First-principles data

With PBE, we obtain for Sn2GeC in Pm an electronic density of states near the Fermi level (within about 0.4 eV) of 0.345 states/eV per atom.